{"formula": "Sc2In3AlN6", "sg": "Fmmm", "case": "Fmmm order with 50% unlike pairs", "xc": "DFT-PBE", "E − E(Pmmm ordering) [meV/atom]": -6.022}
{"formula": "ZrTaTi2Si4", "sg": "Fmmm", "xc": "PET-MAD-S 1.6 (machine-learned potential)", "E − E(Pmmm ordering) [meV/atom]": 8.470}
{"formula": "Fe2CoCu", "sg": "I4/mmm", "xc": "BLYP", "remark": "doubtful: it includes the strain energy of another functional's geometry", "E − E(Pmmm ordering) [meV/atom]": -23.24}
{"formula": "Ti2CN", "sg": "Pmmm", "case": "P4/mmm ordered phase", "xc": "TPSS", "remark": "doubtful: it includes the strain energy of another functional's geometry", "E − E(Pmmm ordering) [meV/atom]": -14.15}
{"formula": "Cs2Pb2Cl3Br3", "sg": "P4mm", "xc": "PBEsol+D3", "remark": "doubtful: it includes the strain energy of another functional's geometry", "E − E(Pmmm ordering) [meV/atom]": 13.20}
{"formula": "Fe2PtPd", "sg": "Cmcm", "xc": "WC", "remark": "doubtful: it includes the strain energy of another functional's geometry", "E − E(Pmmm ordering) [meV/atom]": 0.287}
{"formula": "CsGeI2Br", "sg": "Pmm2", "xc": "DFT (LDA)", "remark": "doubtful: it includes the strain energy of another functional's geometry", "E − E(Pmmm ordering) [meV/atom]": 13.75}
{"formula": "Sc3GaN4", "sg": "C2/c", "xc": "DFT-HSE06", "remark": "doubtful: it includes the strain energy of another functional's geometry", "E − E(Pmmm ordering) [meV/atom]": 1.157}